{"compound": "parallel bilayer of Bi2Se3 on InSe in AbbA CaBcA stacking", "system": "stacking written from the bottom layer up, anion sites capitalized, lattice mismatch fully accommodated by strain", "method": "optB86b-vdW", "remark": "not checked against measurements", "potential step ΔV (upper minus lower vacuum) [mV]": 3.8, "rigid-layer shear mode frequency [cm^-1]": 12.5, "interlayer breathing mode of rigid layers [cm^-1]": 21.6}
{"compound": "5-layer stack of WS2 in AbA BcB CbC AcA CaC stacking", "system": "stacking notation starts at the bottom, capitals mark anions", "method": "HSE06-D3(BJ) on r2SCAN+rVV10 geometries", "remark": "not checked against measurements", "potential step ΔV (upper minus lower vacuum) [mV]": 1.1, "vertical 2D polarization (up is positive) [pC/m]": 0.010}
{"compound": "parallel-stacked 3-layer MoS2 with an AbA BcB AbA sequence", "system": "stacking notation starts at the bottom, capitals mark anions", "method": "HSE06-D3(BJ) on r2SCAN+rVV10 geometries", "remark": "not checked against measurements", "potential step ΔV (upper minus lower vacuum) [mV]": 0.0, "vertical 2D polarization (up is positive) [pC/m]": 0.000}
{"compound": "a bilayer of WSSe (Se-W-S from the bottom) on MoSe2 midway between AbA BcB and AbA CaC stacking", "system": "sites lettered from the bottom, anions in capitals, strained to a common lattice", "method": "rev-vdW-DF2", "remark": "not checked against measurements", "potential step ΔV (upper minus lower vacuum) [mV]": -679.3}
{"compound": "parallel bilayer of PtS2 on H-MoTe2 midway between AbA BcA and AbA CaB stacking", "system": "stacking written from the bottom layer up, anion sites capitalized, lattice mismatch fully accommodated by strain", "method": "HSE06-D3(BJ) on r2SCAN+rVV10 geometries", "remark": "not checked against measurements", "potential step ΔV (upper minus lower vacuum) [mV]": -172.9}
{"compound": "3R-stacked bilayer WSe2 (AbA BcB)", "system": "under +1% biaxial strain, stacking listed bottom to top, anions in uppercase", "method": "optB86b-vdW", "remark": "not checked against measurements", "potential step ΔV (upper minus lower vacuum) [mV]": -54.5, "rigid-layer shear mode frequency [cm^-1]": 14.9, "interlayer breathing mode of rigid layers [cm^-1]": 25.2, "VB1–VB2 splitting at K [meV]": 62, "ΔV (electrostatic potential averaged over atomic sites, top layer − bottom layer) [mV]": -53.0}
{"compound": "single-layer GaSe covered by an antiparallel SnSe2 monolayer in the AbbA AcB arrangement", "system": "stacking written from the bottom layer up, anion sites capitalized, lattice mismatch fully accommodated by strain", "method": "optB86b-vdW", "remark": "not checked against measurements", "potential step ΔV (upper minus lower vacuum) [mV]": -58.1}
{"compound": "bilayer α-In2Se3 with oppositely polarized layers (tetrahedral sides outward) in AbBcA BaCcB registry", "system": "under -2% biaxial strain, stacking listed bottom to top, anions in uppercase", "method": "HSE06-D3(BJ) on r2SCAN+rVV10 geometries", "remark": "not checked against measurements; a layer's own planes slip at some shifts, so it may keep its form only by symmetry", "potential step ΔV (upper minus lower vacuum) [mV]": 13.4}
{"compound": "a bilayer of MoSSe (S-Mo-Se from the bottom) on MoSe2 midway between AbA BcB and AbA CaC stacking", "system": "sites lettered from the bottom, anions in capitals, strained to a common lattice", "method": "rev-vdW-DF2", "remark": "not checked against measurements", "potential step ΔV (upper minus lower vacuum) [mV]": 627.9}